Simulation summary

[ωB97M-V//ωB97X-D3(BJ)] the gas-phase dissociation SnH2(tBu) → SnH2 + tBu (remark: not checked against measurements): D_0 = 1.32 eV
[CCSD(T)//ωB97X-D3(BJ)] reaction As(O)H(g) → AsH(g) + O(g) (remark: not checked against measurements): D_0 = 4.65 eV